First-principles data

| Crystal | Symmetry | System | Method | Remark | E$_{form}$ (E$_F$ at midgap) [eV] | Favored charge state for the Fermi level at the gap center [e] | Defect formation energy of the +1 charge state for E$_F$ at the valence band edge [eV] |
|---|---|---|---|---|---|---|---|
| zincblende ZnSe | F$\bar{4}$3m, #216 | gallium at the zinc position, using elemental reference phases for the atomic chemical potentials | DFT-HSE06 | not checked against measurements | 0.36 | 1 | -0.85 |
| zincblende AlP | - | copper at an interstitial site, using elemental reference phases for the atomic chemical potentials | DFT-HSE06 | a lower state may be missing; not checked against measurements | 0.79 | 1 | -0.35 |